DFT results

PBE0-D3(BJ) on r2SCAN+rVV10 geometries gives the reaction Si-O + H2S → Si-SH + H-O of one molecule with one Si-O bond in organosilicate glass (SiCOH) with CH2 as a quarter of its bridges (modelled as Si32C16O48H32) (at one 1.63 Å bond picked for a low transition state, with the attacked Si bonded to 3 O and 1 C, and the leaving O to 2 Si at an angle of 138° to the bond) (remark: the glass is a bond-switching model) a theoretical band gap at Γ of the host cell before the molecule is added of 7.13 eV, a theoretical zone-centre energy gap of the cell before the neighbouring molecule reacts of 6.79 eV, a theoretical E<sub>g</sub>(Γ) at the transition state of 6.61 eV and a theoretical cell bandgap at the Γ point after the reaction of 7.04 eV.
PBE0-D3(BJ) on r2SCAN+rVV10 geometries predicts that the reaction In-O + NH3 → In-NH2 + H-O of one molecule with one In-O bond in amorphous InGaZnO4 (at one 2.27 Å bond picked for a low product, with the attacked In bonded to 5 O, and the leaving O to 1 Ga, 2 Zn and 1 In at angles of 90°, 95° and 118° to the bond) (remark: a learned potential made the glass; the attacked bond doesn't fully break) has a theoretical E<sub>g</sub>(Γ) at the transition state of 3.33 eV and a theoretical cell bandgap at the Γ point after the reaction of 3.37 eV.
PBE0-D3(BJ) on r2SCAN+rVV10 geometries predicts that the reaction Ta-N + CH3OH → Ta-OCH3 + H-N of one molecule with one Ta-N bond in non-crystalline Ta<sub>3</sub>N<sub>5</sub> (one 2.11 Å bond, chosen for its low-lying saddle point, between the attacked Ta (bonded to 6 N) and the leaving N (bonded to 4 Ta, at 95°, 119° and 148° to the bond)) (remark: a learned potential made the glass) has a theoretical band gap at Γ of the host cell before the molecule is added of 3.08 eV and a theoretical zone-centre energy gap of the cell before the neighbouring molecule reacts of 2.68 eV.
PBE0-D3(BJ) on r2SCAN+rVV10 geometries gives the reaction P-O + HBr → P-Br + H-O of one molecule with one P-O bond in borophosphosilicate glass with a 3:2:14 molar ratio of boron to phosphorus to silicon (model composition Si<sub>28</sub>B<sub>6</sub>P<sub>4</sub>O<sub>75</sub>) (one typical bond, r(P–O) = 1.58 Å, CN(attacked P) = 4 O, CN(leaving O) = 1 B + 1 P, θ at O = 140° relative to the bond) (remark: the glass is a bond-switching model; the highest of 2 saddles) a theoretical E<sub>g</sub>(Γ) at the transition state of 5.69 eV.